Simulation summary

crystal, theory, V/N [Å^3/atom]
stannite-type Cu₂ZnSiSe₄, GGA-PBEsol, 20.7